r²SCAN+rVV10 gives the reaction O-ZnEt* + H2O → O-Zn(OH)* + C2H6 (co-reactant's ligand exchange; following O-H* + ZnEt2 → O-ZnEt* + C2H6; the grafted Zn is bonded to one O and one OH of the surface) on hydroxylated wurtzite ZnO(0001) (5.6 bridging OH nm⁻²) (periodic surface cell, 1.08 nm²) (remark: not checked against measurements; the polar slab has an unscreened field) an adsorption energy before reaction (negative if bound) of -1.24 eV, a reaction energy (from the separated reactants to the separated products) of -1.00 eV, a reaction energy (from the separated reactants to the adsorbed products, before desorption) of -1.38 eV and a desorption energy of the gaseous product of 0.38 eV.
ωB97X-D3(BJ) predicts that the post-reaction complex of the ligand exchange TaBr5 + AlCl3 → TaBr4Cl + AlBrCl2 in the gas phase (S = 0) has an entropy at 298 K and 1 bar relative to the separated reactants of -165.4 J/(mol K), a Ta-Cl distance (additional bond between the two reactants) of 2.58 Å, a Ta-Cl Mayer bond order (additional bond between the two reactants) of 0.53, a Br-Al distance (additional bond between the two reactants) of 2.38 Å, a Br-Al Mayer bond order (additional bond between the two reactants) of 0.74 and a total Hirshfeld charge on the first reactant's atoms of 0.06 e.
ωB97X-D3(BJ) gives gaseous ClF3⁻ (doublet, anion of: chlorine trifluoride) a shortest Cl-F distance (center to ligand) of 1.795 Å, a longest Cl-F distance (center to ligand) of 2.161 Å, a smallest F-Cl-F angle of 91 degrees and a largest F-Cl-F angle of 178 degrees.
harmonic transition-state theory on optB88-vdW//rev-vdW-DF2 predicts that the reaction SiH3Cl* → SiH2Cl* + H* on Si-terminated CoSi2(111) precovered with 5.4 SiCl per nm² (1.12 nm² cell) (remark: the same calculation in rev-vdW-DF2 missed its lab check on clean surfaces' barriers; DFT didn't follow the whole path) has a log10 of the forward rate constant in s⁻¹ (200 °C) of 3.1, a log10 of the forward rate constant in s⁻¹ (300 °C) of 4.5, a log10 of the forward rate constant in s⁻¹ (400 °C) of 5.5 and a log10 of the backward rate constant in s⁻¹ (300 °C, per site at unit coverages) of 2.8.
ωB97M-V//ωB97X-D3(BJ) gives the gas-phase formation of RhH(acac)(OH)(CO) from Rh(acac)(CO) and H2O via oxidative addition (acac: acetylacetonate) a Eckart tunneling factor at the highest transition state (100 °C) of 2, a Eckart tunneling factor at the highest transition state (200 °C) of 1.5, a Eckart tunneling factor at the highest transition state (300 °C) of 1.4 and a Eckart tunneling factor at the highest transition state (400 °C) of 1.3.
PBE0-D3(BJ)//ωB97X-D3(BJ) predicts that the gas-phase dissociative electron attachment e⁻ + MoCp(NH2) → Mo(NH2)⁻ + Cp (remark: not checked against measurements) has a thermochemical threshold energy at 0 K of 3.34 eV.
r²SCAN+rVV10 gives the reaction O-Hf(C5H5)(NMe2)2* + O3 → O-Hf(NMe2)2(C5H5O3)* (oxidant's insertion; following O-H* + HfCp(NMe2)3 → O-Hf(C5H5)(NMe2)2* + HNMe2; the grafted Hf is bonded to two O of the surface) on monoclinic HfO2(-111) with hydroxyl coverages of 2.3 OH/nm² (terminal) and 2.3 OH/nm² (bridging) (periodic surface cell, 1.31 nm²) a C-O distance at the transition state (a bond that the reaction forms, shorter of two) of 1.88 Å, a C-O distance at the transition state (a bond that the reaction forms, longer of two) of 2.22 Å and a lower bound on the transition state's imaginary frequency of 321 cm-1.
optB88-vdW//rev-vdW-DF2 predicts that copper(I) oxide in No. 224 (remark: not checked against measurements) has a harmonic enthalpy of formation at 298 K (from solid Cu and O2 gas at 1 bar) of -0.527 eV/atom.
harmonic transition-state theory on rev-vdW-DF2 gives the reaction AlH3(N(CH3)3)* → AlH2(N(CH3)3)* + H* on Al-terminated θ-CuAl2(001) precovered with 21.9 Cu per nm² (cell cross-section 1.46 nm^2) (remark: this method missed its lab check on clean surfaces' barriers; the surface itself rearranges; the layer rearranges into a lower form than its reference; an adsorbed state may be short-lived; it may split as it lands; the layer has a lower arrangement that the search missed; the barrier may be far too high, as the path may not begin at the reactant's lowest pose; counts from the reactant's rearranged layer; the top may be too high, as its layer is in a higher form than the reactant's; the layer is metastable; may be too fast, as any rise to the separated fragments isn't counted) a log10 of the forward rate constant in s⁻¹ (200 °C) of 8.6, a log10 of the forward rate constant in s⁻¹ (300 °C) of 9.4 and a log10 of the forward rate constant in s⁻¹ (400 °C) of 9.9.
GGA-PBEsol gives adsorbed Se* on the (111) facet of copper in No. 225 (stepped (557) surface, unreconstructed, close-packed {100}-faceted steps, 12.4 Å terraces, Se adsorbed every 7.6 Å along the step, coordinated to 2 Cu at its edge, 2 at its base and 1 in the terrace) a height above the unrelaxed step edge of -0.03 Å, an offset from the unrelaxed step edge towards the lower terrace of 1.97 Å and a shortest Se-Cu distance of 2.41 Å.
RPBE//r²SCAN+rVV10 predicts that the reaction HCOOH → CHO2* + H* (by C-H scission) on bare (110) face of molybdenum (simulation cell cross-section 1.12 nm²) (remark: not checked against measurements) has a reaction energy (from the separated reactants to the adsorbed products) of -1.14 eV.
HSE predicts that a magnesium–vacancy defect pair (Mg_Si–V_N) in β-silicon nitride in No. 176 (most favourable atomic arrangement for each defect charge) (remark: not checked against measurements) has a transition level above valence band (+1/-1) of 1.30 eV, a pressure coefficient of the transition level's height above the valence band (+1/-1) of -24 meV/GPa and a pressure coefficient of the transition level's depth below the conduction band (+1/-1) of 38 meV/GPa.
optB88-vdW//rev-vdW-DF2 gives cyclo[C(C(CH2)2)CHCHC(CH3)CHCH](ads) + O(ads) → cyclo[C(C(CH2)2)CCHC(CH3)CHCH](ads) + OH(ads) on Ru(10-15) (remark: not checked against measurements) a reaction energy (each species adsorbed separately) of 0.35 eV.
r²SCAN predicts that an In atom (bonded to 5 O at 2.02 to 2.23 Å) in amorphous InGaZnO4 (cooled at 270 K/ps) (defect-free, quenched sample 4) (remark: such values missed their lab check, which had only other elements; a learned potential made the glass; the sign means little, as η is near 1) has a quadrupole coupling C_Q of ¹¹⁵In of -197 MHz and a field-gradient asymmetry η of 0.97.
harmonic transition-state theory on r²SCAN+rVV10//rev-vdW-DF2 predicts that the conversion of Al(iPr2AMD)(CH3)2* to Al(CH3)2* and iPr2AMD* on NiAl(110) with both Al and Ni in the terminating layer (iPr-amd: N,N'-diisopropylacetamidinate) (remark: the same calculation in rev-vdW-DF2 missed its lab check on barriers) has a log10 of the forward rate constant in s⁻¹ (200 °C) of 9.9, a log10 of the forward rate constant in s⁻¹ (300 °C) of 10.0, a log10 of the forward rate constant in s⁻¹ (400 °C) of 10.0, a log10 of the backward rate constant in s⁻¹ (300 °C, per site at unit coverages) of 7.0 and a log10 of the reaction probability per collision from the gas (300 °C) of -1.2.
optB86b-vdW on r²SCAN geometries gives interstitial zinc in titanium nitride in No. 225 (remark: not checked against measurements) a solution energy (against bulk Zn) of 9.14 eV.
rev-vdW-DF2//r²SCAN+rVV10 predicts that the etch step (*Ge)GeF3 + HF(g) → *GeH + GeF4(g) (HF breaking the last Ge-Ge back bond; once the site has reacted with 2 HF) on dimerized Ge(100)-(2×1) with one terminal Ge-H bond per dimer atom (supercell cross-section 1.28 nm²) (remark: not checked against measurements) has an adsorption energy before reaction (negative if bound) of -0.39 eV.
HSE06 on r²SCAN geometries gives a Zn atom (bonded to 4 O; 2.46 Å from the defect) at interstitial H (charge -1; as H on metal; nearest metals Zn at 1.6 Å, Zn at 2.0 Å, Zn at 2.5 Å, Zn at 2.7 Å and Zn at 3.1 Å) in a-In–Ga–Zn–O with cation ratio In:Ga:Zn = 1:1:4 (remark: such values missed their lab check; a learned potential made the glass; usually not the lowest form at this charge) a quadrupole coupling C_Q of ⁶⁷Zn of 13.7 MHz.
r²SCAN gives migration of the sulfur interstitial in α-quartz silica (path: the lowest for long-range travel along one line, charge -2) (remark: a rival form or path lies close; it may have changed its form; not checked against measurements) a migration barrier at -2% biaxial strain in the (001) plane of 0.445 eV.
HSE06-D3(BJ)//r²SCAN+rVV10 gives the reaction Ba* + F* + Al(CH3)3(g) → Ba(CH3)* + AlF(CH3)2(g) at a top Ba atom (originally bonded to 7 F) on (111) BaF2 surface (1.48 nm^2 surface supercell) (remark: not checked against measurements) a reaction energy of the ligand's uptake of 0.99 eV.
HSE gives wz-Ga0.75Sc0.25N with a cation-site Lu concentration of 2.08% (fully relaxed Ga35Sc12LuN48 supercell, one special quasi-random structure) (remark: the same calculation in r2SCAN+rVV10 missed its lab check) an optical permittivity perpendicular to c of 5.33 and an optical permittivity along c of 5.46.
r²SCAN gives an orthorhombic Hf0.5Zr0.5O2 MIM capacitor with (111)-oriented TiN electrodes, 5.6 added O atoms per nm² and one Hf replaced by Al (depth 7.8 Å in the orthorhombic Hf0.5Zr0.5O2 film, measured from the electrode's outer plane at interface 1, site with 7 O nearest neighbors, 6.3×10¹³ cm⁻²) (remark: one site in one model; not checked against measurements) a formation energy at the electrode's Fermi level (against fcc Al and hcp Hf) of 1.10 eV.
a collision-limit estimate on PBE0-D3(BJ) gives the gas-phase reaction GaEt3(SMe2) → GaEt3 + Me2S (remark: not checked against measurements) a log10 of an upper bound on the high-pressure rate constant in s⁻¹ (200 °C) of 11.8 and a log10 of an upper bound on the high-pressure rate constant in s⁻¹ (300 °C) of 12.9.
ωB97M-V//PBE0-D3(BJ) in PySCF predicts that the gas-phase reaction SiH2Cl2 + HF → SiHFCl2 + H2 has a reaction enthalpy at 298 K of -131.4 kJ/mol.